Calculated properties

CuInNiSb [Pm, #6] (1/1 SL) was studied in GGA-PBE, where its mean distance from Ni to its 9 nearest neighbours equals 2.725 Å and its mean distance from Cu to its 9 nearest neighbours equals 2.738 Å.